Calculated properties

| Formula | Symmetry | Case | Theory | Remark | Result |
|---|---|---|---|---|---|
| YAg₂ | I4/mmm | shear strain of +1.5% between the [110] and [001] directions | AM05 | - | density of states within about 0.2 eV of the Fermi level 0.428 states/eV per atom; mean Fermi velocity 5.575 10⁵ m/s |
| SnPdSe4 | P2/m | - | r2SCAN+rVV10 | - | density of states within about 0.2 eV of the Fermi level 0.207 states/eV per atom |
| cubic BaNbO₃ | - | - | AM05 | - | density of states within about 0.2 eV of the Fermi level 0.242 states/eV per atom; shear modulus (Hill average) 101.9 GPa; Young's modulus (Hill average) 257.5 GPa; elastic constant C11 354.5 GPa; elastic constant C12 95.71 GPa; elastic constant C44 86.76 GPa |
| CoCrGe₂ | P2₁ | -3% axial strain in the [001] direction | GGA-PBE | - | density of states within about 0.2 eV of the Fermi level 0.737 states/eV per atom; spin polarisation near the Fermi level -12.71 %; largest spin moment on one atom 0.868 μB; energy relative to the unstrained cell 7.061 meV/atom; uniaxial stress, positive in tension -5.946 GPa |
| TaNbSe5 | Pm | - | GGA-PBEsol | - | density of states within about 0.2 eV of the Fermi level 0.595 states/eV per atom |
| Hf₂Zr₃CN₄ | I4mm | +2% axial strain in the [110] direction | revTPSS | - | density of states within about 0.2 eV of the Fermi level 0.304 states/eV per atom |
| corundum V2O3 | R-3c | - | GGA-PBEsol | doubtful | density of states within about 0.2 eV of the Fermi level 0.303 states/eV per atom; spin polarisation near the Fermi level 19.74 % |
| HfTiN | Cmmm | +3.6% axial strain in the [001] direction | GGA-PBE | - | density of states within about 0.2 eV of the Fermi level 0.499 states/eV per atom; energy relative to the unstrained cell 19.07 meV/atom; uniaxial stress, positive in tension 11.40 GPa |
| LaPd2 | P6/mmm | +2% biaxial strain in the (0001) plane | r²SCAN | - | density of states within about 0.2 eV of the Fermi level 0.503 states/eV per atom; mean Fermi velocity 4.772 10⁵ m/s |
| WSn₂S₆ | P3̄m1 | - | GGA-PBE | - | density of states within about 0.2 eV of the Fermi level 0.207 states/eV per atom |
| Sn₂Ga₂Te₅ | P3̄m1 | - | LDA | doubtful | density of states within about 0.2 eV of the Fermi level 0.438 states/eV per atom |
| Mo₂Cr₂CN₃ | P3m1 | under biaxial strain of +1% in the (101̄0) plane | GGA-PBE | doubtful | density of states within about 0.2 eV of the Fermi level 0.501 states/eV per atom; energy relative to the unstrained cell 4.305 meV/atom; mean in-plane stress, positive in tension 7.469 GPa |
| ordered Ir₂Si₀.₅Ge₀.₅ | P6̄m2 | - | revPBE | - | density of states within about 0.2 eV of the Fermi level 0.483 states/eV per atom |
| InGaCuO4 | R3m | - | GGA-PBE | - | density of states within about 0.2 eV of the Fermi level 0.300 states/eV per atom; spin polarisation near the Fermi level -88.51 %; largest spin moment on one atom 0.617 μB |
| NbS2 | - | sheet | revPBE | - | density of states within about 0.2 eV of the Fermi level 0.889 states/eV per atom |
| RePdAs | P6̄2m | - | MS2 | - | density of states within about 0.2 eV of the Fermi level 0.777 states/eV per atom |